{"formula": "NbTaTi", "sg": "#156", "xc": "PBEsol+SOC", "electronic density of states near the Fermi level (within about 0.2 eV) [states/eV per atom]": 1.470, "avg. Fermi velocity v_F [10⁵ m/s]": 2.773}